Calculated properties

crystal	space group	case	functional	remark	result
SbBO3	-	sheet	HISS	-	valence band maximum below the vacuum level 7.2 eV
TlMnAsI$_{6}$	#149	-	r2SCAN meta-GGA	-	directional harmonic mean hole mass ⟨1/m$_{h}$*⟩⁻¹ 0.698 mₑ; highest spin moment of any atom 4.418 μ_B
ZrTa$_{4}$C$_{3}$	#194	-	DFT-LDA	-	DOS within ~0.4 eV of E$_{F}$ 0.513 states/eV per atom
NbSnS$_{4}$	#12	2D form, 1 layer thick	rev-vdW-DF2	-	cleavage energy 0.4 J/m^2
CdSnSe$_{2}$	#2	neutral tin vacancy (site 2 of 2), supercell size: 24 atoms, reference: pure elements	SCAN	doubtful: it includes the strain energy of another functional's geometry	defect formation enthalpy ΔH$_{f}$ 0.5 eV
YPtSi	#62	hafnium incorporated on the yttrium sublattice, 1-in-8 replacement	r2SCAN meta-GGA	-	ΔE$_{sub}$ 0.8 eV
Rb$_{2}$SiS$_{3}$	#12	cesium incorporated on the rubidium sublattice (5-fold site), 1-in-12 replacement	MS0	doubtful: it includes the strain energy of another functional's geometry	ΔE$_{sub}$ -0.1 eV
hexagonal YInO$_{3}$	#185	iron incorporated on the indium sublattice, 1-in-6 replacement	r2SCAN meta-GGA	-	total spin magnetic moment of the cell 5 μ_B; highest spin moment of any atom 3.975 μ_B